First-principles data

| Formula | Space group | Case | Method | Cell volume per atom [Å^3/atom] |
|---|---|---|---|---|
| CoNiGeSi | P21 | (100) in-plane biaxial strain of -0.5% | GGA-PBEsol | 11 |